Calculated properties

When a neutral vacant copper site (Va$_{Cu}$) in NbCuAl$_2$ (P4/mmm) (32-atom simulation cell, with respect to the elemental phases) is calculated with PBEsol, the defect formation energy is 1.8 eV.

When a neutral vacant scandium site (Va$_{Sc}$) (next to 3 S and 2 Se) in Sc$_8$Se$_3$S$_4$ (C2/m) (30-atom simulation cell, with respect to the elemental phases) is calculated with OFR2 (remark: doubtful: it includes the strain energy of another functional's geometry), the defect formation energy is 1.0 eV.

We ran PBEsol on a neutral vacant lanthanum site (Va$_{La}$) (site 2 of 2) in La$_6$CO$_5$ (C2/m) (36-atom simulation cell, with respect to the elemental phases) and found that its defect formation energy is 2.7 eV.

When a neutral Hf interstitial in ScHfCu (I4mm) (27-atom cell, from the pure elements) is calculated with r2SCAN, the defect formation energy is 2.5 eV.

When a neutral interstitial nitrogen atom (N$_{i}$) in Ba$_3$SrAu$_4$ (Im-3m) (32-atom simulation cell, with respect to the elemental phases) is calculated with PET-OMAD-S (machine-learned potential), the defect formation energy is 0.4 eV.

When a neutral silver-on-lanthanum antisite (Ag$_{La}$) in CaLaAgSe$_3$ (Cmcm) (36-atom simulation cell, with respect to the elemental phases) is calculated with r2SCAN+D3(BJ)-ATM (remark: doubtful: it includes the strain energy of another functional's geometry), the defect formation energy is 7.1 eV.

We ran PBEsol on a neutral vacant arsenic site (Va$_{As}$) in AlB$_2$PAs$_2$ (Imm2) (30-atom simulation cell, with respect to the elemental phases) and found that its defect formation energy is 4.3 eV.

When a neutral interstitial boron atom (B$_{i}$) in BaSrCa$_2$Pt (P4/mmm) (30-atom simulation cell, with respect to the elemental phases) is calculated with r2SCAN+rVV10, the defect formation energy is 1.5 eV.

When a neutral titanium-on-strontium antisite (Ti$_{Sr}$) in SrCuTiH$_6$ (F-43m) (36-atom simulation cell, with respect to the elemental phases) is calculated with MACE-MPA-0 (machine-learned potential), the defect formation energy is 1.7 eV.

When a neutral Zr vacancy in Zr2NiAl8 (P4/mmm) (33-atom cell, from the pure elements) is calculated with PET-MAD-S 1.6 (machine-learned potential), the defect formation energy is 2.2 eV.

We ran HSE06 on a neutral interstitial carbon atom (C$_{i}$) in Mo$_2$Ir$_3$B$_5$ (Imm2) (50-atom simulation cell, with respect to the elemental phases) (remark: doubtful: it includes the strain energy of another functional's geometry) and found that its defect formation energy is 3.4 eV.

We ran LDA on a neutral Ir vacancy (site 1 of 2) in LiIr2AgO6 (R3) (40-atom cell, from the pure elements) (remark: doubtful: it includes the strain energy of another functional's geometry) and found that its defect formation energy is 2.7 eV.